Calculations on a Cl atom (bonded to Mo, and to 2 Rh of the surface; one of 2 alike) of intact adsorbed MoCl5 on pristine Rh(111) (coverage = 1.01/nm2) with RPBE ΔSCF on r2SCAN+rVV10 geometries (remark: not checked against measurements; includes a rearrangement of the slab) yield a core-level Cl 2p3/2 binding-energy shift (relative to Cl bonded to H in gaseous HCl, after adding the adsorbate-free surface's work function) of -3.76 eV.
With PBEsol (partly with r2SCAN force constants) + T-matrix, we obtain for a P dopant on an O site in alpha-gallium(III) oxide (q = +5, P displaced from the lattice site on relaxation, similar to a vacancy–interstitial complex) (remark: not checked against measurements; the defect's scattering is probably a little low; a charged defect's resonance can depend on the cell's size) a lowest resonant phonon-scattering frequency (sharp or broad, from the scattering phase shifts) of 2.3 THz.
Calculations on the etch step F2(g) → F (on a further Ge and a further Si) + F (on the site's own Si), with the surface's Ge-Si parted (the first reaction of F2 near the Si-Ge dimer bond of (*GeH)(*Si)2SiH) on H-terminated Si0.5Ge0.5(100)-(2×1) with one H per dimer atom (at a site with one Si that starts bonded to H at 1.49, Si at 2.35, Si at 2.36 and Ge at 2.46 Å, 1.22 nm² cell) with rev-vdW-DF2//r2SCAN+rVV10 (remark: not checked against measurements; one random arrangement of the alloy) yield a reaction energy (from the separated reactants to the product) of -5.74 eV.
Calculations on a Ga atom (bonded to 5 O at 1.88 to 2.06 Å) in amorphous In-Ga oxide (In:Ga = 1:2) (defect-free, quenched sample 5) with HSE06 on r2SCAN geometries (remark: such values missed their lab check; a learned potential made the glass) yield a quadrupole coupling C_Q of ⁷¹Ga of 7.7 MHz.
With r2SCAN-D4/SMD//B3LYP-D4, we obtain for Si-Si bond cleavage in Si(OH)3-Si(SiH3)3 (a cluster model of silicon) by F⁻ in aqueous solution (3 additional explicit water molecules, 1 M etchant, associative mechanism) (remark: this method missed its lab check) a Gibbs energy barrier at 25 °C (largest rise from the reactants or any minimum reached first) of 38.6 kJ/mol and a log10 of the Eyring rate per bond in s⁻¹ (25 °C, 1 mol/L of etchant) of 6.0.
With DD-RSH-CAM, we obtain for an Ag dopant on a Nb site in B-niobium(V) oxide (remark: less sure for a partly filled d or f shell) a transition level above valence band (+5/+1) of 1.86 eV, a transition level below conduction band (+5/+1) of 2.96 eV, a transition level above valence band (+1/-3) of 2.32 eV, a transition level below conduction band (+1/-3) of 2.50 eV, a transition level above valence band (-3/-4) of 2.94 eV and a transition level below conduction band (-3/-4) of 1.87 eV.
With r2SCAN on HSE06 geometries, we obtain for a substitutional Pt dopant in carbon (C) (#227) (charge -1, spin 3/2, about Td symmetry, nucleus: C with 3 C at 1.49 Å and 1 Pt at 1.88 Å, 1.88 Å from the atom with the most spin, mean of 4 alike) a net spin on the atom (in its Voronoi cell) of 0.297 electrons.
Calculations on the reactant complex of the gas-phase oxidative addition Ru(dmbd)(CO)2 + PH3 → RuH(dmbd)(PH2)(CO)2 (singlet; dmbd: 2,3-dimethylbutadiene) with PW6B95-D3(BJ)//ωB97X-D3(BJ) (remark: not checked against measurements) yield an enthalpy at 298 K relative to the separated reactants of -146.9 kJ/mol.